Simulation summary

Formula, Space group, Functional, Result
BiLu2O2, I4/mmm, r2SCAN, wavelength of the dip in reflectivity 500 nm; reflectivity at the dip wavelength 9 %
Cu2Pd9Mg, P4/mmm, r2SCAN, mean Mg Bader volume 5.3 Å3; mean Pd Bader volume 16.2 Å3; mean Cu Bader volume 11.2 Å3
AuNiSr2As2, P-6m2, r2SCAN, reflectivity for light of wavelength 450 nm 33 %; reflectivity for light of wavelength 550 nm 37 %; reflectivity for light of wavelength 633 nm 31 %; reflectivity for light of wavelength 650 nm 31 %
ZrPdSn, Pnma, r2SCAN, electronic DOS at the Fermi energy 0.12 per eV per atom
Au3CoSc4, P4/mmm, r2SCAN, mean Sc Bader volume 11.0 Å3; mean Co Bader volume 22.0 Å3; mean Au Bader volume 27.3 Å3
BiLa4PTe2, P2/m, r²SCAN+rVV10, La–P nearest-neighbor distance 3.03 Å; La–Bi nearest-neighbor distance 3.20 Å; La–Te nearest-neighbor distance 3.21 Å
NiPTe, Pmn21, r2SCAN, ε1 at 633 nm 3.8; imaginary part of the relative permittivity at 633 nm 26
GaLiNa2As2, Cmce, r²SCAN shifted to the HSE06 gap, refractive index at 589 nm for light polarized along a 3.70; nb(589 nm) 3.33; refractive index for 589 nm light polarised parallel to the c-axis 3.50